DFT results

* intermetallic Fe3Co3Ga2 (space group Amm2): r2SCAN formation energy -0.1 eV/atom
* RuIrO5 (ruthenium iridium oxide) (space group Cmcm): r2SCAN+rVV10 formation energy -0.8 eV/atom
* B2La3N3Ni2 (space group I4/mmm): r2SCAN formation energy -1.1 eV/atom
* Sc4MoN4 (space group Cmcm): r2SCAN formation energy -1.9 eV/atom